Task: estimate the r2SCAN+rVV10 result for a surface Zr atom (bonded to 6 O, and to Cl of the adsorbate; 1.6 Å below the adsorbate-free surface's top heavy atom; one of 2 alike) beside intact adsorbed Cl2 on surface-hydroxylated m-ZrO2(-111) (4.5 OH_br/nm²) (0.75 nm⁻² coverage) (remark: at best metastable, as a reacted form is lower; a bond of the surface opens).
Answer: smallest bonded Zr–O distance 2.03 Å, d_max(Zr–O) 2.33 Å and interatomic distance of the Zr-Cl bond (substrate to adsorbate) 2.90 Å